DFT results

## Ru(0001) with 1 ML of H in fcc sites, surface Ru atom (bonded to 3 H and 9 Ru, and to Al of the adsorbate; 0.1 Å above the adsorbate-free surface's top heavy atom) beside intact adsorbed AlCl3, adsorbate coverage of 0.99 per nm²
r²SCAN on r²SCAN+rVV10 geometries results
ground-state Bader charge of Ru: -0.09 e
q_Bader(Ru) with the core hole (hole charge included): -0.38 e